r²SCAN run on K2O2 (P-62m) finished: energy of formation = -1.15 eV/atom; vs observed: K2O2 (orthorhombic, Cmce): formation enthalpy -495.8 kJ/mol, or -1.2847 eV/atom (298 K)